reaction Al(acac)* → Al* + acac* on Al-terminated Ni2Al3(10-11), acac: acetylacetonate | rev-vdW-DF2 | dTS(Al-O), breaking bond: 2.04 Å | transition-state imaginary-mode wavenumber with immobile slab atoms, sign dropped: 72 cm^-1 | net atomic Bader charges summed over the adsorbate in the transition state: -2.03 e | ZPE difference between transition state and initial state: -0.03 eV